Simulation summary

Formula & lab value & Theory & Result \\
\hline
zinc-blende AlSb (110) on top of orthorhombic LaGaO$_3$ (001) & - & r2SCAN+rVV10 with HSE06 band edges & valence band step from LaGaO$_3$ to AlSb 3.16 eV; conduction band step from LaGaO$_3$ to AlSb -0.785 eV \\
Pnma SrY2O4(001) on Cmc21 BaMgF4(010) & - & r2SCAN+rVV10 with HSE06 band edges & valence band step from BaMgF$_4$ to SrY$_2$O$_4$ 3.93 eV; conduction band step from BaMgF$_4$ to SrY$_2$O$_4$ -0.238 eV \\
F-43m InSb(110) on I-42d CuInS2(110) & - & r2SCAN+rVV10 with HSE06 band edges & valence band step from CuInS$_2$ to InSb 0.968 eV; conduction band step from CuInS$_2$ to InSb -0.132 eV \\
cubic ZnSe (100) on top of cubic GaAs (100), coincidence cell 2 & the interface of GaAs with ZnSe: valence band offset = 0.96 eV (GaAs's edge is the higher, (110) face, ZnSe grown on GaAs at 300 °C, XPS), conduction band offset = 0.15 eV (ZnSe's edge is the higher, film, MBE ZnSe on n-type GaAs; varies with growth conditions, tunable pump photoreflectance) & r2SCAN+rVV10 with HSE06 band edges & valence band step from GaAs to ZnSe -0.611 eV; conduction band step from GaAs to ZnSe 0.425 eV \\
Fd-3m MgSc2S4(100) on C2/c BiVO4(010) & - & r2SCAN+rVV10 with HSE06 band edges & valence band step from BiVO$_4$ to MgSc$_2$S$_4$ 1.45 eV; conduction band step from BiVO$_4$ to MgSc$_2$S$_4$ 0.923 eV \\
cubic RuSi (100) on top of anti-Ruddlesden-Popper Ca$_4$P$_2$O (001) & - & r2SCAN+rVV10 with HSE06 band edges & valence band step from Ca$_4$P$_2$O to RuSi 0.770 eV; conduction band step from Ca$_4$P$_2$O to RuSi -0.570 eV \\
cubic SrO (100) on top of SiC (110) (F$\bar{4}$3m) & - & r2SCAN+rVV10 with HSE06 band edges & valence band step from SiC to SrO -0.221 eV; conduction band step from SiC to SrO 2.33 eV \\
cubic KTaO$_3$ (100) on top of tetragonal Cu$_2$CdSnS$_4$ (001) & - & r2SCAN+rVV10 with HSE06 band edges & valence band step from Cu$_2$CdSnS$_4$ to KTaO$_3$ -2.28 eV; conduction band step from Cu$_2$CdSnS$_4$ to KTaO$_3$ 0.0792 eV \\